First-principles data

sapphire (Al2O3), O-site B | G0W0 from r2SCAN + r2SCAN relaxation energies (remark: a charge may not be stable; the host's gap may be too narrow; not converged with the cell's size; not checked against measurements) | (+/2+) CTL above the VBM 4.97 eV | (0/+) CTL above the VBM 5.53 eV
monoclinic HfO2 (P21/c, no. 14), Hf-site Re, net spin 2 μB at charge -1 and 3 μB at charge -2 | DD-r2SCAN (remark: a lower electronic state was found; one charge is never the lowest (negative U); the spin is unsure; one vibration describes it poorly; from an extrapolated curve; such barriers missed their lab check, and real ones can be far lower) | ΔEb for electron capture, q = -1 (classical, from potential energy curves along the configuration coordinate) 0.88 eV | Marcus barrier height for electron trapping at the defect with charge -1 0.31 eV
non-crystalline In–Ga–Zn oxide with [In]:[Ga]:[Zn] = 1:1:2, O atom (neighbours Ga at 1.80 Å (which has 4 O), Ga at 1.86 Å (4 O), Zn at 1.96 Å (4 O); 3.42 Å from the defect) at interstitial H (charge -1; as H on metal; nearest metals Zn at 1.7 Å, Zn at 1.8 Å, Ga at 2.2 Å, Zn at 2.9 Å and Zn at 3.1 Å) | HSE06 ΔSCF on r2SCAN geometries (remark: not checked against measurements; a learned potential made the glass; usually not the lowest form at this charge; includes a lasting rearrangement of the glass; without the cell's charged background, about 0.2 eV higher per unit of positive charge) | ΔBE(O 1s) relative to the O mean in the defect-free film 0.34 eV
surface reaction CCN_ads → CN_ads + C_ads at the Al/Co-terminated (110) surface of CoAl | harmonic transition-state theory on r2SCAN+rVV10//rev-vdW-DF2 (remark: the same calculation in rev-vdW-DF2 missed its lab check on barriers; the slab's lower magnetic state isn't used) | log10(kf/s⁻¹) at 200 °C 1.0 | log10(kf/s⁻¹) at 300 °C 3.1 | log10(kf/s⁻¹) at 400 °C 4.5 | log10 of the reverse rate constant in s⁻¹ at 300 °C, per site at unit coverages -3.6
reaction cyclo[C(CH2CH3)CH2CH2CHCH]* → EtCpH* + H* on Ru/Si-terminated CsCl-type RuSi(110), EtCpH: 1-ethylcyclopentadiene | RPBE//rev-vdW-DF2 (remark: not checked against measurements) | energy change of the surface reaction, each species adsorbed on its own 0.10 eV
Si(100)-(2×1) slab fully Cl-capped at the dimers, one Cl per dimer atom, etch step (*Si)SiCl3 + Cl2(g) → *SiCl + SiCl4(g) (Cl2 breaking the last Si-Si back bond; once the site has reacted with 2 Cl2; Ge in place of one of the site's Si neighbours), 1.18 nm² cell | HSE06-D3(BJ)//r2SCAN+rVV10 (remark: not checked against measurements; includes the strain of a crowded layer) | ΔE_rxn (separated reactants → separated products) -4.20 eV
amorphous oxide of In and Ga in the atomic ratio 2:1, 24 Ga atoms, defect-free, quenched sample 2 | r2SCAN (remark: such values missed their lab check; a learned potential made the glass) | mean absolute ⁷¹Ga quadrupolar coupling constant C_Q over all sites 16.0 MHz | ⁷¹Ga QCC C_Q (mean magnitude over the 10 atoms with oxygen coordination number 4) 18.4 MHz | ⁷¹Ga QCC C_Q (mean magnitude over the 10 atoms with oxygen coordination number 5) 13.5 MHz | ⁷¹Ga QCC C_Q (mean magnitude over the 4 atoms with oxygen coordination number 6) 16.6 MHz
rutile TiO2, O monovacancy, charge +1, spin 1/2, about Cs symmetry, nucleus: Ti with 6 O at 1.87 to 2.02 Å, 2.82 Å from the atom with the most spin | r2SCAN on HSE06 geometries (remark: not checked against measurements; the defect's images may have set the spin's place; its structure isn't quite that of the measured centre) | ⁴⁷Ti QCC 26.3 MHz
an isolated pair of neutral S and Au atoms, lowest electronic state found, head-on collision, by centre-of-mass energy | scalar-relativistic r2SCAN (remark: not checked against measurements) | closest-approach distance at 1 eV 1.707 angstrom | closest-approach distance at 3 eV 1.642 angstrom | closest-approach distance at 10 eV 1.500 angstrom | closest-approach distance at 30 eV 1.307 angstrom | closest-approach distance at 100 eV 1.059 angstrom | closest-approach distance at 300 eV 0.835 angstrom
a free-standing (001) film of 4 cation layers cut from tetragonal (P42/nmc) Hf0.5Zr0.5O2, indexed on a 3.6 × 3.6 × 5.2 Å cell, Hf and Zr in alternate planes, with 2 H2O taken up on each face per 26 Å² cell | r2SCAN+rVV10 (remark: not checked against measurements; it may have no barrier to the lower form; sensitive to the arrangement of H; only metastable) | avg. bond length (cation layer no. 1 from the higher-vacuum-level surface) 2.188 angstrom | avg. bond length (cation layer no. 2 from the higher-vacuum-level surface) 2.138 angstrom | avg. bond length (cation layer no. 3 from the higher-vacuum-level surface) 2.164 angstrom | avg. bond length (cation layer no. 4 from the higher-vacuum-level surface) 2.178 angstrom
SiH2I2 adsorbed on Si-terminated tetragonal MoSi2(112) | r2SCAN+rVV10//rev-vdW-DF2 (remark: the same calculation in rev-vdW-DF2 missed its lab check on binding energies) | harmonic-oscillator adsorption free energy at 10 Pa, 200 °C 0.64 eV | harmonic-oscillator adsorption free energy at 10 Pa, 300 °C 0.89 eV | harmonic-oscillator adsorption free energy at 10 Pa, 400 °C 1.15 eV
non-crystalline In–Ga–Zn oxide with [In]:[Ga]:[Zn] = 3:1:1, O atom (bonded to 3 In and 1 Ga; 3.57 Å from the defect) at interstitial H (charge -1; as H on metal; nearest metals In at 1.8 Å, In at 2.2 Å, Ga at 2.6 Å, In at 2.8 Å and In at 3.4 Å) | r2SCAN (remark: not checked against measurements; a learned potential made the glass; usually not the lowest form at this charge; includes a lasting rearrangement of the glass; without the cell's charged background, about 0.2 eV higher per unit of positive charge; with the core hole its sign may differ) | ΔEB(O 1s, initial state) with respect to the pristine-film O average 0.84 eV | change in the atom's initial-state O 1s binding energy on introducing the defect -0.03 eV
gas-phase reaction TiCp2Me2 + SiH4 → TiCp2HMe + SiH3Me | ωB97M-V//PBE0-D3(BJ) (remark: not checked against measurements) | ΔrH(298 K) -32.2 kJ mol⁻¹ | free energy change ΔG for the reaction at 298 K, 1 bar -41 kJ mol⁻¹ | free energy change ΔG for the reaction at 500 K, 1 bar -46 kJ mol⁻¹ | free energy change ΔG for the reaction at 700 K, 1 bar -51 kJ mol⁻¹
a shorted capacitor of polar (Pca21) Hf0.5Zr0.5O2 (111) between Ru(0001) electrodes, 6 cation planes thick, ordered alloy, hcp Ru strained to fit the film, abrupt single-domain model, polarization counted from cubic fluorite, with Si in place of all the outermost cations at its top interface, polarized toward the top interface, at the interface that the polarization points away from | r2SCAN+rVV10 (remark: not checked against measurements; the film became distorted at an interface) | area-normalised count of contacts from film hafnium to electrode ruthenium 15.5 per nm² | minimum distance between Hf in the film and Ru in the electrode 3.00 angstrom | average Hf(film)–Ru(electrode) bond length 3.43 angstrom
amorphous Si3N4 film surface with NH2 and NH site densities of 4.3 and 4.3 nm⁻², respectively, reaction C4H11N* → C4H8 + H2N* + H* at a full inhibitor layer of butylamine (bound by BuNH2 → C4H11N*; 1.7 per nm²), 1.16 nm² cell | transition-state theory on optB88-vdW//r2SCAN+rVV10 (remark: r2SCAN+rVV10 missed its lab check on layers' densities and losses; its edge-sharing tetrahedra may be unusually reactive; one patch of a glass that a learned potential made; other bonds change too; the initial surface has a lower form; the slab has a lower form) | forward Arrhenius activation energy at 250 °C 1.11 eV | log10 k_fwd (k_fwd in s⁻¹) at 250 °C 2.1
SiI3 transfer from adsorbed cyclo[CH(SiI3)CHCHCHCH] to the Si-terminated (011) surface of MnP-type RhSi (indexed with b < a < c) to leave adsorbed Cp | RPBE//rev-vdW-DF2 (remark: a reactant or product has no intact minimum) | intrinsic activation energy of the surface step, from the adsorbed reactant 1.05 eV | transition-state energy referenced to the vapor-phase reactant 0.99 eV